Calculated properties

LaMg4Zn (space group P-62m)
functional: DFT-r2SCAN
plasma frequency: 2.93 eV
rms Fermi velocity: 4.68 ×10⁵ m/s
resistivity times mean free path: 28.3 ×10⁻¹⁶ Ω m²
lowest plasma frequency: 1.92 eV
highest plasma frequency: 4.29 eV
resistivity times mean free path along best axis: 13.9 ×10⁻¹⁶ Ω m²

intermetallic LaRuZn$_{4}$ (space group Cmmm)
functional: DFT-r2SCAN
plasma frequency: 3.71 eV
rms Fermi velocity: 4.67 ×10⁵ m/s
resistivity times mean free path: 18.7 ×10⁻¹⁶ Ω m²
lowest plasma frequency: 2.59 eV
highest plasma frequency: 4.90 eV
resistivity times mean free path along best axis: 10.7 ×10⁻¹⁶ Ω m²

K$_{3}$Li$_{2}$AlF$_{9}$ (potassium lithium aluminum fluoride) (space group P-3m1)
functional: DFT-r2SCAN
plasma frequency: 0.86 eV
rms Fermi velocity: 1.31 ×10⁵ m/s
resistivity times mean free path: 98.4 ×10⁻¹⁶ Ω m²
lowest plasma frequency: 0.03 eV
highest plasma frequency: 1.05 eV
resistivity times mean free path along best axis: 65.6 ×10⁻¹⁶ Ω m²

Y$_{3}$Co$_{2}$Si$_{4}$ (yttrium cobalt silicide) (space group C2/m)
functional: DFT-r2SCAN
plasma frequency: 2.31 eV
rms Fermi velocity: 2.86 ×10⁵ m/s
resistivity times mean free path: 29.4 ×10⁻¹⁶ Ω m²
lowest plasma frequency: 1.53 eV
highest plasma frequency: 2.75 eV
resistivity times mean free path along best axis: 22.3 ×10⁻¹⁶ Ω m²